Computed values

atomic P on the Si/Ti-terminated C54-TiSi2(131) surface, axes a < b < c, 1.4 P atoms/nm², most stable site; rev-vdW-DF2; height of P above the clean surface's top atoms 1.13 Å; distance from P to the nearest Si 2.33 Å; distance from P to the nearest Ti 2.73 Å; Bader charge of P -1.00 e